DFT results

[DFT (r2SCAN)] Mg3TlInGa3 intermetallic (C2) (remark: doubtful: it includes the strain energy of another functional's geometry): mixing energy relative to Mg3In2Ga3 and Mg3Tl2Ga3 in the Immm structure = 4.712 meV atom⁻¹